DFT results

Within hybrid DFT (HSE06), a (110)-oriented LaYV2O8 surface (I-4m2, #119) (outermost layer 2 O, subsurface YV, from the bulk band edges) is found to have an ionization energy of 8.98 eV.